MS2 predicts that Ga2Al4P3As3 (P3m1, trigonal) has a calculated largest spacing between adjacent energy levels near the Fermi level of 1.615 eV and a calculated ε(lowest unoccupied) − ε(highest occupied) of 1.615 eV.
HSEsol gives SrRhZnIn(11-20) surface (R3m, rhombohedral) (t_film = 6.6 Å) a workfunction of 3.45 eV.
PBEsol predicts that a neutral interstitial oxygen atom (O_i) in TiTaW2 (F-43m, cubic) (32-site supercell) has an electronic DOS in a window of about ±0.4 eV centered on the Fermi energy of 0.939 states/eV per atom.
r2SCAN gives Ag2AlGaTe4 (P2_1, monoclinic) an atomic volume of 30.1 Å3/atom.
LAK predicts that Hf2S (P6_3/mmc, hexagonal) has an electronic DOS in a window of about ±0.4 eV centered on the Fermi energy of 0.406 states/eV per atom.
WC gives a neutral Au vacancy (site 1 of 3) in Sr2Au4InGa3 (P-4m2) (30-atom cell, from the pure elements) (remark: doubtful: it includes the strain energy of another functional's geometry) a formation enthalpy of 1.28 eV.
PET-OMat-S+D3(BJ) (machine-learned potential) predicts that a neutral native tin interstitial (Sn_i) in HfSn3S6Se2 (P3m1, trigonal) (36-atom cell, chemical potentials of the pure elements) has a formation enthalpy of 0.03 eV.
r2SCAN+rVV10 gives a manganese-on-tantalum substitution (Mn_Ta) (site 3 of 4) in Ta4V2C3 (P3m1, trigonal) (1 out of 16) (remark: doubtful) a total spin magnetic moment of the cell of 2.408 μ_B.
HSE06 predicts that BaAs2P (C2/m, monoclinic) has a separation of the closest pair of atoms of 2.204 angstrom.
PBEsol+D3 predicts that Bi2Sb2STe5 (Cm, monoclinic) has a calculated largest spacing between adjacent energy levels near the Fermi level of 0.408 eV and a calculated ε(lowest unoccupied) − ε(highest occupied) of 0.408 eV.
PBEsol+SOC predicts that a tungsten-on-silicon substitution (W_Si) in MgSiO3 ilmenite (1 out of 8) has a total spin magnetic moment of the cell of 1.938 μ_B, a largest local spin magnetic moment μ_spin of 1.403 μ_B and a maximum absolute local orbital moment of 0.643 μ_B.
HSE06 predicts that the (10-10) surface of RhPd (P-3m1) (9.4 Å film) has a workfunction of 5.08 eV.